formula, space group, theory, volume [Å³/atom]
Ag9Cu, C2/m, PET-OMat-S (machine-learned potential), 17.3